Compound & Symmetry & Case & Functional & Remark & E$_{vac}$ − E$_F$ [eV] \\
\hline
La$_5$AgZn$_4$ & P4/mmm & (110) surface plane, 5.3 Å thick & DFT-PBEsol & doubtful: the cells may differ in a second way, such as a distortion that only some of them made, so their differences needn't come from the stated change & 2.82 \\
NiAgCu$_4$Al$_2$ & R3m & (11$\bar{2}$0) surface plane, 8.3 Å thick & DFT-r2SCAN & - & 4.79 \\
Nb$_2$WMo$_2$S$_{10}$ & - & 2D slab & r2SCAN+D3(BJ)-ATM & - & 6.05 \\
Sc$_2$TiB$_6$ & P6/mmm & (10$\bar{1}$0) surface plane, 13.9 Å thick & DFT-PBEsol & - & 3.61 \\
Pt$_4$AuCu & P4/mmm & (110) surface plane, 5.9 Å thick & DFT-PBEsol & - & 5.58 \\
Fe$_6$Co$_5$Ni & - & (10$\bar{1}$0) thin film, approximately 10 Å thick, {211} in cubic notation, with platinum replacing the outermost iron & HSE12s & - & 4.88 \\
GdPdAl & - & (10$\bar{1}$0) thin film, approximately 12 Å thick & DFT-PBEsol & - & 2.97 \\
Bi$_2$AsTe & R$\bar{3}$m & (10$\bar{1}$0) surface plane, 7.8 Å thick & HISS & - & 4.57 \\